Calculated properties

CeOBr in P4/nmm by PBEsol+U → max. atomic spin moment ms 0.983 μ_B
Ga2CoSe4 in I-42m, #121, +0.75% isotropic strain within the (001) plane by r²SCAN+rVV10 → max. atomic spin moment ms 2.376 μ_B, elastic strain energy 0.670 meV/atom, average in-plane stress (tensile positive) 0.609 GPa
AlPrSe2 in Pm, #6, in the unit cell of PrGaSe2 by PBEsol+SOC → max. atomic spin moment ms 1.905 μ_B, maximum on-site orbital magnetic moment (absolute value) 1.711 μ_B
ZnCoSr2O2Se2 in P3m1, #156 by GGA-PBEsol (remark: not the ground state; doubtful: the cells may be in different spin or electronic states, so their differences needn't come from the stated change) → max. atomic spin moment ms 2.133 μ_B
AlAuFeTa in F-43m, #216 by GGA-PBEsol (remark: not the ground state) → max. atomic spin moment ms 1.679 μ_B
Sc2MnS2Se2 in P1, #1 by LDA → max. atomic spin moment ms 4.394 μ_B
ReTiSeTe3 in P3m1, #156 by r²SCAN+rVV10 (remark: doubtful) → max. atomic spin moment ms 0.368 μ_B
Ga3GdO6 in R3, #146, under uniaxial strain of +2.4% in the [0001] direction, other dimensions fixed by HSE → max. atomic spin moment ms 6.915 μ_B, elastic strain energy 4.825 meV/atom, axial stress under uniaxial loading (tensile positive) 5.883 GPa
Cu2NiSiO4 in P2/m, +1.6% uniaxial strain along [001] by PBEsol+U → max. atomic spin moment ms 1.719 μ_B
VMgI4 in R-3m, #166, +1.2% [11-20] uniaxial strain by rVV10 → max. atomic spin moment ms 2.783 μ_B, elastic strain energy 0.678 meV/atom, axial stress under uniaxial loading (tensile positive) 0.536 GPa
rhombohedral lanthanum orthochromite by GGA-PBEsol (remark: not the ground state) → max. atomic spin moment ms 2.274 μ_B [experiment: LaCrO3 (orthorhombic perovskite, Pnma): ordered moment = 2.5 μB (for Cr, neutron diffraction)]
ZnCoCa2O2Se2 in P3m1, #156 by HLE17 (remark: not the ground state) → max. atomic spin moment ms 2.419 μ_B
2H-vanadium(IV) sulfide by HSE06+D3(BJ) → max. atomic spin moment ms 1.021 μ_B
NiSr2O2F2 in I4/mmm, #139 by HSE → max. atomic spin moment ms 0.002 μ_B
ordered VOI0.5Br1.5 in P1, #1 by optB88-vdW → max. atomic spin moment ms 1.039 μ_B
PdMnO4 in P-1, #2 by vdW-DF-cx → max. atomic spin moment ms 2.669 μ_B
Ag3AuTi2 in P4mm, #99, in the unit cell of Sc2AuAg3 by HSEsol → max. atomic spin moment ms 0.782 μ_B
CuBa2TeO6 in I4/mmm, #139 by HSE → max. atomic spin moment ms 0.789 μ_B
ZrVI6 in P-31m, at 4 GPa by PBEsol0 (remark: not the ground state) → max. atomic spin moment ms 2.657 μ_B
AlRuSr2O6 in Fm-3m, #225, +1.5% isotropic strain within the (001) plane by HSE (remark: not the ground state) → max. atomic spin moment ms 1.779 μ_B, elastic strain energy 5.166 meV/atom, average in-plane stress (tensile positive) 4.729 GPa
Li3RhO4 in Cmmm, -2% biaxial strain in the (010) plane by LDA → max. atomic spin moment ms 0.863 μ_B
CsErS2 in R-3m, +1.2% biaxial strain in the (0001) plane by r²SCAN → max. atomic spin moment ms 2.791 μ_B
V3Ba2O9 in P21, #4, +0.75% [001] uniaxial strain by r²SCAN → max. atomic spin moment ms 0.769 μ_B
MoCu2Br6 in R-3, #148 by HSE → max. atomic spin moment ms 1.799 μ_B